Computed values

Hf2TaRu (P4/mmm) by r2SCAN meta-GGA => stiffness matrix element C13 123.5 GPa, stiffness matrix element C33 230.8 GPa, stiffness matrix element C44 94.03 GPa, Poisson's ratio (Voigt–Reuss–Hill average) 0.292, longitudinal sound speed in the polycrystalline material 4.421 km s⁻¹, shear sound speed (polycrystalline) 2.397 km s⁻¹
Li3 S3 Ta1 Te1 (R3m) by DFT (PBEsol) => stiffness matrix element C13 8.56 GPa, stiffness matrix element C33 14.25 GPa, stiffness matrix element C44 9.84 GPa, Poisson's ratio (Voigt–Reuss–Hill average) 0.271, longitudinal sound speed in the polycrystalline material 2.482 km s⁻¹, shear sound speed (polycrystalline) 1.390 km s⁻¹
AsSeBr (P63mc) by PBEsol+D3 => stiffness matrix element C13 17.93 GPa, stiffness matrix element C33 43.78 GPa, stiffness matrix element C44 15.61 GPa, Poisson's ratio (Voigt–Reuss–Hill average) 0.261
Ac2 Cl1 N1 O1 (P3m1) by r2SCAN meta-GGA => stiffness matrix element C13 36.27 GPa, stiffness matrix element C33 76.00 GPa, stiffness matrix element C44 30.42 GPa, Poisson's ratio (Voigt–Reuss–Hill average) 0.303, longitudinal sound speed in the polycrystalline material 3.725 km s⁻¹, shear sound speed (polycrystalline) 1.980 km s⁻¹
LiGeBiSe3 (P3m1) by DFT (PBEsol) => stiffness matrix element C13 27.09 GPa, stiffness matrix element C33 64.21 GPa, stiffness matrix element C44 24.25 GPa, Poisson's ratio (Voigt–Reuss–Hill average) 0.258, longitudinal sound speed in the polycrystalline material 3.540 km s⁻¹, shear sound speed (polycrystalline) 2.022 km s⁻¹
Hg1 Rb2 Se4 Sn1 (I-42m), on the lattice of K2HgSnSe4 by r2SCAN meta-GGA => stiffness matrix element C13 16.08 GPa, stiffness matrix element C33 74.56 GPa, stiffness matrix element C44 13.49 GPa, Poisson's ratio (Voigt–Reuss–Hill average) 0.279, longitudinal sound speed in the polycrystalline material 2.982 km s⁻¹, shear sound speed (polycrystalline) 1.650 km s⁻¹
Zr2WAu (P4/mmm) by DFT (PBEsol) => stiffness matrix element C13 129.6 GPa, stiffness matrix element C33 184.9 GPa, stiffness matrix element C44 56.72 GPa, Poisson's ratio (Voigt–Reuss–Hill average) 0.360, longitudinal sound speed in the polycrystalline material 4.251 km s⁻¹, shear sound speed (polycrystalline) 1.988 km s⁻¹
Co4 Ni3 Pt1 (P3m1) by DFT (PBEsol) => stiffness matrix element C13 134.6 GPa, stiffness matrix element C33 423.1 GPa, stiffness matrix element C44 81.99 GPa, highest spin magnetic moment among all atomic sites 1.723 μ_B, Poisson's ratio (Voigt–Reuss–Hill average) 0.305, longitudinal sound speed in the polycrystalline material 5.831 km s⁻¹
Cr2 Ni1 Pt5 (I4/mmm) by DFT (PBEsol) => stiffness matrix element C13 193.3 GPa, stiffness matrix element C33 374.1 GPa, stiffness matrix element C44 147.3 GPa, highest spin magnetic moment among all atomic sites 2.626 μ_B, Poisson's ratio (Voigt–Reuss–Hill average) 0.293, longitudinal sound speed in the polycrystalline material 4.947 km s⁻¹
InGeS3 (P-31m) by r2SCAN+D3(BJ) => stiffness matrix element C13 9.20 GPa, stiffness matrix element C33 30.80 GPa, stiffness matrix element C44 7.09 GPa, Poisson's ratio (Voigt–Reuss–Hill average) 0.263
Au1 Pd2 Ta1 (I4/mmm), on the lattice of TaPd2Cu by HSE06 hybrid DFT => stiffness matrix element C13 272.9 GPa, stiffness matrix element C33 440.4 GPa, stiffness matrix element C44 157.8 GPa, Poisson's ratio (Voigt–Reuss–Hill average) 0.350, longitudinal sound speed in the polycrystalline material 5.272 km s⁻¹, shear sound speed (polycrystalline) 2.534 km s⁻¹
Co8 Mo1 Ta2 W1 (P3m1) by r2SCAN meta-GGA => stiffness matrix element C13 142.1 GPa, stiffness matrix element C33 307.4 GPa, stiffness matrix element C44 72.13 GPa, highest spin magnetic moment among all atomic sites 1.828 μ_B, Poisson's ratio (Voigt–Reuss–Hill average) 0.330, longitudinal sound speed in the polycrystalline material 5.117 km s⁻¹
At3 P1 (R-3) by r2SCAN+D3(BJ) => stiffness matrix element C13 3.82 GPa, stiffness matrix element C33 11.72 GPa, stiffness matrix element C44 5.69 GPa, Poisson's ratio (Voigt–Reuss–Hill average) 0.210
Cr1 Mn1 V2 (P4/mmm) by r2SCAN meta-GGA => stiffness matrix element C13 130.6 GPa, stiffness matrix element C33 483.4 GPa, stiffness matrix element C44 75.83 GPa, Poisson's ratio (Voigt–Reuss–Hill average) 0.312, longitudinal sound speed in the polycrystalline material 7.318 km s⁻¹, shear sound speed (polycrystalline) 3.826 km s⁻¹
Ba1 La2 O6 Sn1 (R-3) by SG4 => stiffness matrix element C13 36.24 GPa, stiffness matrix element C33 125.3 GPa, stiffness matrix element C44 30.91 GPa, Poisson's ratio (Voigt–Reuss–Hill average) 0.305, longitudinal sound speed in the polycrystalline material 4.742 km s⁻¹, shear sound speed (polycrystalline) 2.511 km s⁻¹
Co2 Mg1 Sn1 (P4/mmm) by DFT-LDA => stiffness matrix element C13 126.6 GPa, stiffness matrix element C33 196.4 GPa, stiffness matrix element C44 104.0 GPa, Poisson's ratio (Voigt–Reuss–Hill average) 0.276, longitudinal sound speed in the polycrystalline material 5.684 km s⁻¹, shear sound speed (polycrystalline) 3.162 km s⁻¹
Ag2 Au1 In1 (P4/mmm) by r2SCAN meta-GGA => stiffness matrix element C13 86.06 GPa, stiffness matrix element C33 119.9 GPa, stiffness matrix element C44 30.19 GPa, Poisson's ratio (Voigt–Reuss–Hill average) 0.399
Mg1 Sc1 Ta1 (I4mm) by r2SCAN meta-GGA => stiffness matrix element C13 41.10 GPa, stiffness matrix element C33 138.4 GPa, stiffness matrix element C44 52.25 GPa, Poisson's ratio (Voigt–Reuss–Hill average) 0.292, longitudinal sound speed in the polycrystalline material 4.389 km s⁻¹, shear sound speed (polycrystalline) 2.380 km s⁻¹
Cu2Pt (P-3m1) by r2SCAN meta-GGA => stiffness matrix element C13 129.9 GPa, stiffness matrix element C33 300.1 GPa, stiffness matrix element C44 52.33 GPa, Poisson's ratio (Voigt–Reuss–Hill average) 0.339, longitudinal sound speed in the polycrystalline material 4.600 km s⁻¹, shear sound speed (polycrystalline) 2.270 km s⁻¹
Ta2 V1 (I4/mmm) by DFT (PBEsol) => stiffness matrix element C13 163.8 GPa, stiffness matrix element C33 289.7 GPa, stiffness matrix element C44 53.34 GPa, Poisson's ratio (Voigt–Reuss–Hill average) 0.373, longitudinal sound speed in the polycrystalline material 4.424 km s⁻¹, shear sound speed (polycrystalline) 1.990 km s⁻¹
Ge1 O6 Pb1 Te1 (P312) by DFT (PBEsol) => stiffness matrix element C13 63.00 GPa, stiffness matrix element C33 122.2 GPa, stiffness matrix element C44 43.14 GPa, Poisson's ratio (Voigt–Reuss–Hill average) 0.301, longitudinal sound speed in the polycrystalline material 5.141 km s⁻¹, shear sound speed (polycrystalline) 2.744 km s⁻¹
Al1 Ge1 P1 (P3m1) by DFT (PBEsol) => stiffness matrix element C13 38.80 GPa, stiffness matrix element C33 161.6 GPa, stiffness matrix element C44 40.48 GPa, optical transition energy (median) 4.022 eV, Poisson's ratio (Voigt–Reuss–Hill average) 0.254, theoretical Vickers hardness (Hv, empirical model) 7.082 GPa
C1 Cr1 N2 V2 (I4/mmm) by DFT (PBEsol) (remark: not the ground state) => stiffness matrix element C13 138.0 GPa, stiffness matrix element C33 470.0 GPa, stiffness matrix element C44 131.9 GPa, highest spin magnetic moment among all atomic sites 1.123 μ_B, Poisson's ratio (Voigt–Reuss–Hill average) 0.261, longitudinal sound speed in the polycrystalline material 8.786 km s⁻¹
GaCu2Ag (P4/mmm) by DFT (PBEsol) => stiffness matrix element C13 135.4 GPa, stiffness matrix element C33 141.2 GPa, stiffness matrix element C44 81.28 GPa, Poisson's ratio (Voigt–Reuss–Hill average) 0.404, longitudinal sound speed in the polycrystalline material 4.277 km s⁻¹, shear sound speed (polycrystalline) 1.716 km s⁻¹